Simulation summary

According to r²SCAN+rVV10, GeSb<sub>2</sub>SeTe<sub>3</sub> [R3m] (remark: doubtful) has a CBM effective mass of 0.14 m0. At the DFT-r2SCAN level, LaYAl<sub>2</sub>O<sub>6</sub> [R32] shows a CBM effective mass of 1.17 m0. According to DFT-PBEsol, ordered CaInSb<sub>0.75</sub>As<sub>0.25</sub> [R3m] has a CBM effective mass of 0.72 m0. At the DFT-PBEsol level, ordered LiTa<sub>0.5</sub>Nb<sub>0.5</sub>O<sub>3</sub> [C2] shows a CBM effective mass of 1.67 m0. At the DFT-PBE level, Si<sub>2</sub>GeO<sub>6</sub> [C222] shows a CBM effective mass of 0.56 m0. At the rSCAN level, LuScTa<sub>2</sub>O<sub>8</sub> [Cm] shows a CBM effective mass of 1.01 m0. According to DFT (LDA), Ca2SbCl [P3m1] has a CBM effective mass of 0.32 m0. At the DFT-PBE level, ordered Ba<sub>1.5</sub>Sr<sub>0.5</sub>InTaO<sub>6</sub> [I4mm] (remark: doubtful) shows a CBM effective mass of 0.46 m0.